First-principles data

With DFT-LDA, we obtain for the perovskite phase of BaSnO3 ((001) film at -3% biaxial strain, space group I4/mcm, pseudocubic axes a ≤ b, single domain at 0 K and fixed strain) (remark: not checked against measurements) an average static dielectric constant of 17.2, a static relative permittivity along the film normal of 22.0, a zero-frequency relative permittivity along a of 14.8, a zero-frequency dielectric constant for E ∥ b of 14.8 and a static dielectric constant along c of 22.0. With DFT (PBEsol), we obtain for polar orthorhombic (Pca21) ZrO2 with Mg on 3.12% of the cation sites and compensating vacancies on 1.56% of the O sites ((001) film at -3% biaxial strain, one quasi-random Zr31MgO63 cell) (remark: not checked against measurements) a tr(ε^S)/3 (static, relative) of 24.5, an out-of-plane static dielectric constant at fixed strain of 28.5, a tr(ε_∞)/3 of 5.45, a κ along the long axis a (static, fixed strain) of 20.4, a static dielectric constant along b at fixed strain of 24.7 and a static dielectric tensor component ε_33 at fixed strain, with 3 along the polar axis c of 28.5.